DFT results

SrCa3Ni2 [#12] by r²SCAN+rVV10 (remark: metallic, and in good metals electrons carry most of the heat) => bulk over shear modulus 1.58, longitudinal sound speed 3.64 km/s, transverse sound speed 2.13 km/s, mean sound speed 2.37 km/s, Debye temperature 226 K, minimum lattice thermal conductivity 0.45 W/(m K)
hexagonal yttrium trihydride [#185] by DFT (r2SCAN) => bulk over shear modulus 1.40, longitudinal sound speed 6.30 km/s, transverse sound speed 3.81 km/s, mean sound speed 4.21 km/s, Debye temperature 591 K, minimum lattice thermal conductivity 1.7 W/(m K)